DFT results

sX-LDA predicts that a sheet of BiSeBr (P3m1) (2 layers) has a conduction-band effective mass of 0.25 m0.
DFT-LDA predicts that tetragonal Y2O2BrI (P4mm, tetragonal) (remark: doubtful) has a conduction-band effective mass of 0.49 m0.